[DFT (PBEsol)] GaCuPtPd (space group P4/nmm): computed band gap E_g = 0.0 eV
[DD-RSH-CAM with spin-orbit coupling] BiCsSe2 (space group R-3m): computed band gap E_g = 1.4 eV